r2SCAN+rVV10 predicts that the reaction P-O + H2 → P-H + H-O of one molecule with one P-O bond in P-doped silica glass (PSG, atomic P/Si = 1/8, Si32P4O74 supercell) (one representative 1.55 Å P–O bond in a 145° P–O–Si linkage, with 4 O ligands on the attacked P and 1 P and 1 Si on the leaving O) (remark: this method missed its lab check on reaction energies; the glass is a bond-switching model) has an E(product) − E(empty glass) − E(free molecule) of 0.42 eV.
r2SCAN meta-GGA predicts that thallium-doped silicon (Fd-3m) with a substitutional dopant concentration of 7.7×10²⁰ cm⁻³ (1.56 at.%) (neutral dopants on a regular lattice, r2SCAN cell of the dopant-free crystal) (remark: not checked against measurements) has a theoretical lattice-strain contribution to the doping-induced band gap change of 0.016 eV.
LAK on r2SCAN geometries predicts that an In atom (bonded to 5 O; 3.71 Å from the defect) at interstitial H (charge +1; as a hydroxyl; nearest metals Ga at 2.5 Å, Zn at 2.5 Å, Zn at 2.6 Å, Zn at 2.7 Å and In at 2.8 Å) in amorphous 1:1:4 indium-gallium-zinc oxide (remark: such values missed their lab check, which had only other elements; a learned potential made the glass) has a C_Q(¹¹⁵In) of 153 MHz.
transition-state theory on r2SCAN+rVV10 gives the reaction Si-CH3 + HF → Si-F + CH4 of one molecule with one Si-CH3 bond in amorphous Si40C44H60 (SiC:H, [H] = 42 at.%) (for one typical 1.88 Å bond joining the target Si (neighbors: 1 H, 3 C) to the leaving C (neighbors: 3 H, 1 Si, angles to this bond 109°, 111° and 115°)) (remark: not checked against measurements; the glass is a bond-switching model; may be several orders of magnitude too high; no tunnelling or back reaction) a decadic logarithm of the rate coefficient in s⁻¹ for a molecule in the site neighbouring the bond at 25 °C of -8.6 and a log10 of the number of reactions per bond per second at 25 °C when equilibrated with the gas at 1 bar of -18.6.
HSE06 on r2SCAN geometries predicts that an O atom (neighbours Ga at 1.84 Å (which has 4 O), Zn at 2.02 Å (4 O), In at 2.19 Å (6 O), In at 2.46 Å (5 O); 2.84 Å from the defect) at an O vacancy (charge +1; the missing O was bonded to 1 In, 1 Ga and 1 Zn; nearest metals In at 1.9 Å, Zn at 2.0 Å, Ga at 2.7 Å, Zn at 3.4 Å and Ga at 3.5 Å) in amorphous 1:2:1 indium-gallium-zinc oxide (remark: a learned potential made the glass; it may ionize in a larger cell; this form is never the stable one in HSE06) has a l = 0 component of the spin population in the atom's PAW augmentation sphere of 0.011 electrons and an atomic p spin population (PAW sphere) of 0.049 electrons.
r2SCAN + transition-state theory gives an O vacancy with two H inside, in amorphous InGaZnO (cation ratio In:Ga:Zn = 3:2:1) (average over sites) (remark: a learned potential made the glass; not checked against measurements; in r2SCAN it would probably ionise first at some sites) a log₁₀ Γ (Γ in s⁻¹), minimum-barrier H hop between metal sites, charge 0, T = 100 °C of 1.6, a log₁₀ Γ (Γ in s⁻¹), minimum-barrier H hop between metal sites, charge 0, T = 250 °C of 4.7 and a log₁₀ Γ (Γ in s⁻¹), minimum-barrier H hop between metal sites, charge 0, T = 400 °C of 6.5.
HSE06 hybrid DFT predicts that oxygen interstitial in an amorphous SiO2 capacitor stack with TaN(001) electrodes and 4.0 additional O atoms per nm² (in the electrode, 3.3 Å from interface 1, 8.0×10¹³ cm⁻²) (remark: one site in one model) has a QTAIM atomic charge of O of -1.32 e.
PBEsol on rescaled r2SCAN geometries gives a free-standing 1.86 nm thick (111) film of Cu (Fm-3m) (9 atomic layers, with 9 O atoms/nm² adsorbed in an ordered layer on the top face) (remark: functionals differ widely on its moments) an electronic density of states D(EF) per atom of the conducting material of 0.376 states/(eV atom).
optB88-vdW//rev-vdW-DF2 predicts that MoOCl4(ads) → MoOCl3(ads) + Cl(ads) on Mo(110) at an O precoverage of 10.7 nm⁻² (1.12 nm² surface supercell) (remark: the same calculation in rev-vdW-DF2 missed its lab check on clean surfaces' barriers; the layer rearranges into a higher form than its reference, and a lower one may exist; a pose with a barely broken bond is lower; an adsorbed state may be short-lived; it may split as it lands; the layer has a lower arrangement that the search missed; the barrier may be far too high, as the path may not begin at the reactant's lowest pose; a lower path, on which other bonds change too, may exist) has an activation energy from the adsorbed reactant of 0.51 eV.
rev-vdW-DF2 predicts that the SiCl adsorbate on Rh(111) (remark: this method missed its lab check) has a formation energy E_f with respect to gaseous SiH4, HCl and H2 of -2.87 eV.
optB88-vdW//rev-vdW-DF2 predicts that the reaction 31 NiCp2(g) + 12 SiCl4(g) + 55 H2(g) → Ni31Si12(s) + 62 CpH(g) + 48 HCl(g) (remark: this method missed its lab check, putting depositions too far uphill) has an electronic contribution to the reaction energy of -9.79 eV, a reaction Gibbs energy at 200 °C with all gaseous species at partial pressures of 1 bar of -19.08 eV, a reaction Gibbs energy at 300 °C with all gaseous species at partial pressures of 1 bar of -21.93 eV and a reaction Gibbs energy at 400 °C with all gaseous species at partial pressures of 1 bar of -24.49 eV.
r2SCAN meta-GGA gives the Σ65 (970)[001] symmetric tilt grain boundary in bcc Ta (remark: not checked against measurements; may depend on the cell's size) a work of separation relative to the crystal's relaxed free surfaces of 4.37 J m-2.
one-shot HSE06 on r2SCAN+rVV10 orbitals and geometries gives a t-Hf0.5Zr0.5O2 (110) slab in vacuum (P42/nmc, 6 cation layers) (planes indexed in a 3.6 × 3.6 × 5.2 Å lattice, alternating hafnium and zirconium planes, NH replacing oxygen at 1 site(s) per 26 Å² on each face) (remark: this method missed its lab check; it may have no barrier to the lower form; sensitive to the arrangement of H; only metastable; the k-mesh can miss a band edge) an E_vac − E_VBM(bulk) averaged over both surfaces of 7.72 eV.
r2SCAN-D4/SMD//B3LYP-D4 gives Si–O scission by OH⁻(aq) in SiF3-OPO(OH)2 (PSG cluster model) (3 additional explicit water molecules, 1 M etchant, associative mechanism) (remark: this method missed its lab check) a ΔG(separated reactants → reactant complex) at 25 °C of -95.8 kJ mol⁻¹, a G(TS1) − G(separated reactants) for Si–O bond formation with H transfer at 25 °C of -85.0 kJ mol⁻¹, a relative Gibbs energy of the intermediate adduct (25 °C, separated reactants taken as zero) of -132.6 kJ mol⁻¹, a Gibbs energy of the Si–O cleavage transition state (TS2) at 25 °C measured from the reactants at infinite separation of -108.7 kJ mol⁻¹ and a product-complex free energy at 25 °C, referenced to the free reactants of -132.6 kJ mol⁻¹.
r2SCAN-D4//ωB97X-D3(BJ) predicts that the gas-phase electron-impact dissociative ionization e + TaOI2 → TaI2⁺ + O + 2e (remark: not checked against measurements) has a thermochemical reaction threshold ΔE(0 K) of 15.56 eV.
rev-vdW-DF2//r2SCAN+rVV10 predicts that the reaction Hf(NMe2)4 → Hf(NMe2)3* + NMe2* (dissociative adsorption) on bare β-Ga2O3(010) surface (surface cell area 1.37 nm²) (remark: not checked against measurements) has an E_ads of the unreacted molecule (negative = bound) of -4.32 eV, an energy change on going from the separated reactants to the product of -5.81 eV and a best-site reaction energy, separated reactants to product (best of the sites found) of -5.97 eV.
LAK on r2SCAN geometries gives an In atom (bonded to 6 O; 3.93 Å from the defect) at an O vacancy holding one H (charge +1; as H on metal; the missing O was bonded to 1 In and 2 Ga; nearest metals Ga at 1.9 Å, Ga at 2.0 Å, In at 2.3 Å, In at 3.3 Å and Ga at 3.5 Å) in amorphous In-Ga-O with In:Ga = 1:2 (remark: such values missed their lab check, which had only other elements; a learned potential made the glass; the sign means little, as η is near 1) a C_Q(¹¹⁵In) of -163 MHz.
ωB97M-V//ωB97X-D3(BJ) predicts that the unimolecular decomposition WOCl4(AsH3)⁻ → AsH3 + WOCl4⁻ in vacuum (remark: not checked against measurements; far from the other functionals) has a dissociation energy at 0 K of 0.17 eV.
rev-vdW-DF2 predicts that an ordered monolayer of the sulfonic acid C8H18O3S (R-SO3H → RSO3* + ½ H2, R = octyl) on clean W(110) (coverage 4.04 molecules nm⁻², 2 per surface cell) (remark: not checked against measurements) has an energy change per molecule on reaction of the gas with the uncoated surface (negative if energy is released) of -3.02 eV, a monolayer formation energy per unit area from the uncoated surface and the gas (negative if favourable) of -12.2 eV/nm² and a surface work function prior to functionalisation of 5.07 eV.
RPBE//rev-vdW-DF2 predicts that the reaction Ru(EtCp)* + O* → Ru* + cyclo[C(CH2CH3)CHCH(O)CHCH]* on Ru(10-11) (remark: the path may rise further; only an estimate, as no saddle converged) has an E_act vs. separately adsorbed reactants of 2.46 eV.
r2SCAN+rVV10 predicts that the etch step (*O)3SiF + HF(g) → (*O)2SiF2 + *OH (HF breaking the Si-O back bond) on α-cristobalite SiO2(101) with 4.9 single silanols per nm² (1.63 nm² cell) has a r(Si-F) at the TS, bond formed of 1.90 Å, a r(O-H) at the TS, bond formed of 1.14 Å, a F-H separation at the saddle point (bond broken in the reaction) of 1.23 Å, a Si-O separation at the saddle point (bond broken in the reaction) of 1.76 Å and a lower bound on the barrier's imaginary frequency along the reaction coordinate at the transition state of 630 cm^-1.
r2SCAN-D4//ωB97X-D3(BJ) predicts that the gas-phase dissociative ionization e⁻ + Si(CH2Ph)(OMe)3 → Si(OMe)3 + CH2Ph⁺ + 2 e⁻ (remark: not checked against measurements) has a thermochemical reaction threshold ΔE(0 K) of 10.60 eV.
r2SCAN-D4//ωB97X-D3(BJ) predicts that the process AsF4(g) + e⁻ → AsF3(g) + F⁺(g) + 2e⁻ (remark: not checked against measurements) has a thermochemical reaction threshold ΔE(0 K) of 19.24 eV.
HSE06 on r2SCAN geometries predicts that an O atom (bonded to 2 Ga and 2 Zn; 3.86 Å from the defect) at an O vacancy holding one H (charge +1; as H on metal; the missing O was bonded to 1 In, 2 Ga and 1 Zn; nearest metals Ga at 1.8 Å, Zn at 2.1 Å, In at 2.3 Å, Ga at 2.3 Å and Ga at 3.4 Å) in am-InGaZnO4 (remark: such values missed their lab check; a learned potential made the glass) has a NQCC C_Q for ¹⁷O of -3.80 MHz.